DFT-r2SCAN gives the (1 1 0) surface of ZrIrCuAl [F$\bar{4}$3m] (6.6 Å thick film) a surface energy of 1.7 J/m².
PBEsol+SOC gives SrSiO$_3$ (strontium metasilicate) [Pm$\bar{3}$m] a computed widest gap near the Fermi level of 2.935 eV and a computed gap between filled and empty levels of 2.935 eV.
r²SCAN-L gives a (100) film of Au4Cu5Zn (about 13 Å thick (on the ordered crystal's own axes)) a computed band gap of 0.0 eV.
DFT-HSE06 predicts that the neutral titanium vacancy in Ti$_4$MnSe$_8$ [I$\bar{4}$m2] (26-atom supercell, elemental reference states) (remark: doubtful: it includes the strain energy of another functional's geometry) has a defect formation energy of 3.6 eV.
DFT-HSE06 predicts that a slab cut parallel to the (001) plane of La$_2$Ni$_3$Si$_2$ (roughly 12 angstroms thick, using the ordered phase's crystallographic axes, outermost nickel atoms replaced by copper) has a density of states within about 0.2 eV of the Fermi level of 0.540 states/eV per atom.
DFT-r2SCAN predicts that niobium-site zirconium in GdNbO$_4$ (gadolinium niobate) [C2/c] (1-in-4 replacement) has a net spin moment of the cell of 27 μB and a largest spin moment on one atom of 6.743 μB.
DFT-r2SCAN gives the (0 1 0) surface of La$_4$Br$_5$Cl [C2/m] (4.0 Å thick film) an ionization potential of 2.5 eV.
DFT-HSE06 gives a (010) film of PtPd4Bi (about 8 Å thick (on the ordered crystal's own axes)) a density of states within about 0.2 eV of the Fermi level of 0.440 states/eV per atom.
DFT-r2SCAN gives the neutral nickel vacancy in VNi$_2$Ga [P6$_3$/mmc] (32-atom supercell) (remark: doubtful) a density of states within about 0.4 eV of the Fermi level of 0.686 states/eV per atom, a spin polarisation near the Fermi level of 7.40 %, a net spin moment of the cell of 0.973 μB and a largest spin moment on one atom of 1.726 μB.
DFT-r2SCAN gives the neutral selenium vacancy in KAuCdSe$_2$ [P$\bar{1}$] (30-atom supercell) a mean outward shift of the defect site's first shell of neighbours of -0.257 Å and a largest shift of a host atom of 0.464 Å.
PET-OMat-S (machine-learned potential) gives magnesium-site tantalum (3-fold site) in Mg$_3$BN$_3$ (magnesium boron nitride) [P6$_3$/mmc] (1-in-24 replacement) a substitution energy of 1.7 eV.
DFT-HSE06 predicts that the (1 1 0) surface of K$_3$BAs$_2$ [C2/c] (19.0 Å thick film) has a computed smallest direct gap of 1.982 eV.